DFT results

spinel ZnGa2O4 (Fd-3m), +0.5% biaxial strain in the (001) plane by M08-HX → calculated smallest direct gap 8.132 eV